First-principles data

Compound	Space group	Method	Volume per atom [Å³/atom]
ordered In0.5Ga0.5P0.5As0.5	Cm, monoclinic	PET-OMAD-S (machine-learned potential)	24.1
ordered GeTe0.75Se0.25	R3m, rhombohedral	optB88-vdW	27.6
NbBiY2O7	Imma, orthorhombic	SevenNet-l3i5+D3(BJ) (machine-learned potential)	14.0
YAuS2	P3m1, trigonal	DFT (PBE)	24.7